According to DFT (r2SCAN), Ca2NpPuP4 (#10) has a calculated band gap in the presence of spin-orbit coupling of 0.14 eV.
According to hybrid DFT (HSE06), ordered SrAg2Sb0.5As1.5 (#115) has a calculated band gap in the presence of spin-orbit coupling of 0.00 eV.
At the r2SCAN+rVV10 level, PdRhTe6 (#148) shows a calculated band gap in the presence of spin-orbit coupling of 0.00 eV.
At the DFT (r2SCAN) level, BaPdAgSn2 (#129) shows a calculated band gap in the presence of spin-orbit coupling of 0.00 eV.
At the hybrid DFT (HSE06) level, Ni2GaTe3 (#164) shows a calculated band gap in the presence of spin-orbit coupling of 0.00 eV.
According to DFT (r2SCAN), Sc4BiAs2 (#63) has a calculated band gap in the presence of spin-orbit coupling of 0.00 eV.
At the hybrid DFT (HSE06) level, ZrIrP (#62) shows a calculated band gap in the presence of spin-orbit coupling of 0.00 eV.
At the r2SCAN+U+rVV10 level, NiI3 (#12) shows a calculated band gap in the presence of spin-orbit coupling of 0.00 eV.